- 6H-silicon carbide [P6_3mc, #186], P63mc starting geometry (form 2): WC (remark: doubtful: it includes the strain energy of another functional's geometry) total energy per atom referenced to the zinc-blende (B3) structure -0.90 meV per atom
- HgS [P3121]: LAK (remark: doubtful: it includes the strain energy of another functional's geometry) total energy per atom referenced to the zinc-blende (B3) structure 218.2 meV per atom
- ZnSe (zinc(II) selenide) [P6_3/mmc, #194]: WC (remark: doubtful: it includes the strain energy of another functional's geometry) total energy per atom referenced to the zinc-blende (B3) structure 272.9 meV per atom
- BP [P63/mmc]: WC (remark: doubtful: it includes the strain energy of another functional's geometry) total energy per atom referenced to the zinc-blende (B3) structure 1148 meV per atom
- wurtzite indium(III) antimonide [P6_3mc, #186], from an initial WZ structure: DFT-PBE total energy per atom referenced to the zinc-blende (B3) structure 12.06 meV per atom
- wurtzite boron nitride: revPBE+D3(BJ) total energy per atom referenced to the zinc-blende (B3) structure 19.95 meV per atom
- wurtzite cadmium sulphide [P6_3mc, #186]: DFT (LDA) (remark: doubtful: it includes the strain energy of another functional's geometry) total energy per atom referenced to the zinc-blende (B3) structure 0.06 meV per atom